orthorhombic LuScMn4C4 (F222, No. 22) by SG4 (remark: doubtful: the cell and its end members may not have kept one structure) -> energy of mixing from ScMn2C2 and LuMn2C2 in the Fddd structure 2.417 meV/atom